- KCa₃N₁₂ (P6/mmm): DFT-PBEsol lowest Drude plasma frequency in any crystal direction 2.00 eV, maximum plasma frequency over all directions 2.32 eV, v_F (rms) 2.21 10⁵ m/s, resistivity × mean free path (ρλ) 24.9 10⁻¹⁶ Ω m², resistivity × electron MFP, best axis 24.3 10⁻¹⁶ Ω m², (ρλ)_max (worst axis) 25.2 10⁻¹⁶ Ω m²
- AuGe₅Te₄ (R3̄m): DFT-r2SCAN lowest Drude plasma frequency in any crystal direction 4.72 eV, maximum plasma frequency over all directions 5.17 eV, plasma frequency along the a axis 4.72 eV, intraband plasma frequency for b-axis polarisation 4.72 eV, c-axis plasma energy ħω_p 5.17 eV, v_F (rms) 8.13 10⁵ m/s
- rock salt PaAs: DFT-r2SCAN lowest Drude plasma frequency in any crystal direction 2.44 eV, maximum plasma frequency over all directions 2.44 eV, plasma frequency along the a axis 2.44 eV, intraband plasma frequency for b-axis polarisation 2.44 eV, c-axis plasma energy ħω_p 2.44 eV, v_F (rms) 2.58 10⁵ m/s
- Ga3Al4 (R-3m): DFT-r2SCAN lowest Drude plasma frequency in any crystal direction 8.76 eV, maximum plasma frequency over all directions 9.69 eV, plasma frequency along the a axis 9.69 eV, intraband plasma frequency for b-axis polarisation 9.69 eV, c-axis plasma energy ħω_p 8.76 eV, v_F (rms) 12.37 10⁵ m/s
- W₂OsN (P6₃/mmc): DFT-r2SCAN lowest Drude plasma frequency in any crystal direction 2.02 eV, maximum plasma frequency over all directions 4.79 eV, plasma frequency along the a axis 4.79 eV, intraband plasma frequency for b-axis polarisation 4.79 eV, c-axis plasma energy ħω_p 2.02 eV, v_F (rms) 5.27 10⁵ m/s
- Li₃NiIr₅Zn (Cm): DFT-r2SCAN lowest Drude plasma frequency in any crystal direction 1.36 eV, maximum plasma frequency over all directions 6.08 eV, plasma frequency along the a axis 1.96 eV, intraband plasma frequency for b-axis polarisation 6.08 eV, c-axis plasma energy ħω_p 3.28 eV, v_F (rms) 3.84 10⁵ m/s
- SrY3Te4 (I4/mmm): r2SCAN+rVV10 lowest Drude plasma frequency in any crystal direction 2.94 eV, maximum plasma frequency over all directions 4.94 eV, plasma frequency along the a axis 4.94 eV, intraband plasma frequency for b-axis polarisation 4.94 eV, c-axis plasma energy ħω_p 2.94 eV, v_F (rms) 6.92 10⁵ m/s
- Ta₂In₂CS₂ (R3̄m): DFT-r2SCAN lowest Drude plasma frequency in any crystal direction 2.57 eV, maximum plasma frequency over all directions 6.85 eV, resistivity × mean free path (ρλ) 14.3 10⁻¹⁶ Ω m², resistivity × electron MFP, best axis 10.5 10⁻¹⁶ Ω m², (ρλ)_max (worst axis) 50.6 10⁻¹⁶ Ω m², v_F (rms) 8.77 10⁵ m/s
- palladosilicide (palladium silicide): DFT-PBEsol lowest Drude plasma frequency in any crystal direction 3.99 eV, maximum plasma frequency over all directions 4.83 eV, plasma frequency along the a axis 3.99 eV, intraband plasma frequency for b-axis polarisation 3.99 eV, c-axis plasma energy ħω_p 4.83 eV, v_F (rms) 7.04 10⁵ m/s
- niobium dioxide (C2/m): DFT-r2SCAN lowest Drude plasma frequency in any crystal direction 0.32 eV, maximum plasma frequency over all directions 0.56 eV, plasma frequency along the a axis 0.39 eV, intraband plasma frequency for b-axis polarisation 0.56 eV, c-axis plasma energy ħω_p 0.50 eV, v_F (rms) 1.02 10⁵ m/s
- AgPdAl₂O₄ (R3̄m): DFT-r2SCAN lowest Drude plasma frequency in any crystal direction 0.02 eV, maximum plasma frequency over all directions 3.40 eV, plasma frequency along the a axis 3.40 eV, intraband plasma frequency for b-axis polarisation 3.40 eV, c-axis plasma energy ħω_p 0.02 eV, v_F (rms) 7.59 10⁵ m/s
- AlTi₄Si₂N₈ (R3m): DFT-r2SCAN lowest Drude plasma frequency in any crystal direction 0.06 eV, maximum plasma frequency over all directions 4.46 eV, plasma frequency along the a axis 4.46 eV, intraband plasma frequency for b-axis polarisation 4.46 eV, c-axis plasma energy ħω_p 0.06 eV, v_F (rms) 4.94 10⁵ m/s